Calculated properties

We ran scalar-relativistic LDA on an isolated neutral Si–Zn atom pair (lowest electronic state found, head-on collision, by centre-of-mass energy) (remark: not checked against measurements) and found that its minimum approach distance at an energy of 1000 eV is 0.4655 Å and its minimum approach distance at an energy of 3000 eV is 0.3111 Å.
When an isolated neutral Zn–As atom pair (lowest electronic state found, head-on collision, by centre-of-mass energy) is calculated with scalar-relativistic ωB97M-V (remark: not checked against measurements), the minimum approach distance at an energy of 1000 eV is 0.575 Å and the minimum approach distance at an energy of 3000 eV is 0.4003 Å.
We ran scalar-relativistic MP2 on an isolated neutral Y–Pb atom pair (lowest electronic state found, head-on collision, by centre-of-mass energy) (remark: not checked against measurements) and found that its minimum approach distance at an energy of 300 eV is 0.991 Å, its minimum approach distance at an energy of 1000 eV is 0.738 Å and its minimum approach distance at an energy of 3000 eV is 0.535 Å.
When an isolated neutral Ne–Ga atom pair (lowest electronic state found, head-on collision, by centre-of-mass energy) is calculated with scalar-relativistic ωB97M-V (remark: not checked against measurements), the minimum approach distance at an energy of 1000 eV is 0.4239 Å and the minimum approach distance at an energy of 3000 eV is 0.2782 Å.
When an isolated neutral Cd–In atom pair (lowest electronic state found, head-on collision, by centre-of-mass energy) is calculated with scalar-relativistic LDA (remark: not checked against measurements), the minimum approach distance at an energy of 1 eV is 2.178 Å, the minimum approach distance at an energy of 3 eV is 2.008 Å, the minimum approach distance at an energy of 10 eV is 1.759 Å, the minimum approach distance at an energy of 30 eV is 1.509 Å, the minimum approach distance at an energy of 100 eV is 1.230 Å and the minimum approach distance at an energy of 300 eV is 0.972 Å.
When an isolated pair of neutral Mo and Lu atoms (lowest electronic state found, head-on collision, by centre-of-mass energy) is calculated with scalar-relativistic MP2 (remark: not checked against measurements; less sure, as one determinant describes the pair poorly), the minimum approach distance at an energy of 1 eV is 1.814 Å.
We ran scalar-relativistic LDA on an isolated neutral N–Nb atom pair (lowest electronic state found, head-on collision, by centre-of-mass energy) (remark: not checked against measurements) and found that its minimum approach distance at an energy of 1000 eV is 0.4167 Å and its minimum approach distance at an energy of 3000 eV is 0.2699 Å.
When an isolated neutral B–Sc atom pair (lowest electronic state found, head-on collision, by centre-of-mass energy) is calculated with scalar-relativistic CCSD(T) (remark: not checked against measurements), the minimum approach distance at an energy of 1000 eV is 0.3045 Å and the minimum approach distance at an energy of 3000 eV is 0.1794 Å.
We ran scalar-relativistic MP2 on an isolated neutral Sr–In atom pair (lowest electronic state found, head-on collision, by centre-of-mass energy) (remark: not checked against measurements) and found that its minimum approach distance at an energy of 1 eV is 2.512 Å, its minimum approach distance at an energy of 3 eV is 2.231 Å, its minimum approach distance at an energy of 10 eV is 1.871 Å, its minimum approach distance at an energy of 30 eV is 1.537 Å, its minimum approach distance at an energy of 100 eV is 1.199 Å and its minimum approach distance at an energy of 300 eV is 0.933 Å.
We ran scalar-relativistic LDA on an isolated neutral Cd–Sn atom pair (lowest electronic state found, head-on collision, by centre-of-mass energy) (remark: not checked against measurements) and found that its minimum approach distance at an energy of 1000 eV is 0.719 Å and its minimum approach distance at an energy of 3000 eV is 0.520 Å.
When an isolated neutral Sc–Kr atom pair (lowest electronic state found, head-on collision, by centre-of-mass energy) is calculated with scalar-relativistic ωB97M-V (remark: not checked against measurements), the minimum approach distance at an energy of 1 eV is 2.413 Å, the minimum approach distance at an energy of 3 eV is 2.072 Å, the minimum approach distance at an energy of 10 eV is 1.727 Å, the minimum approach distance at an energy of 30 eV is 1.414 Å, the minimum approach distance at an energy of 100 eV is 1.080 Å and the minimum approach distance at an energy of 300 eV is 0.809 Å.
When an isolated pair of neutral V and Pd atoms (lowest electronic state found, head-on collision, by centre-of-mass energy) is calculated with scalar-relativistic ωB97M-V (remark: not checked against measurements), the minimum approach distance at an energy of 1000 eV is 0.598 Å and the minimum approach distance at an energy of 3000 eV is 0.4142 Å.